{"formula": "monoclinic Bi2InSbTe6", "sg": "No. 8", "xc": "vdW-DF3-opt1", "remark": "doubtful: the gap is so narrow that the bands may be inverted", "hole mass (harmonic mean over directions) [m_e]": 0.339}
{"formula": "monoclinic YMg2Si2", "sg": "No. 12", "xc": "LDA (VWN)", "density of states within about 0.2 eV of the Fermi level [states/eV per atom]": 0.402}